crystal & system & method & remark & C_Q(⁷¹Ga) [MHz] \\
\hline
amorphous InGaZnO4 quenched at 3 K/ps & Ga atom (bonded to 4 O at 1.84 to 1.87 Å), defect-free, melt-quenched sample 4 & r2SCAN with semicore states & such values missed their lab check; a learned potential made the glass & 18.4 \\